α-AlF₃(01-12) + 1 AlF₃, ligand transfer F* + GeCl4 → Cl* + GeFCl3, which hands Cl to the added Al atom (originally bonded to 5 F), 1.92 nm² cell
functional: r²SCAN+rVV10
remark: the product has a lower form
new chlorine–aluminum bond length in the product: 2.06 Å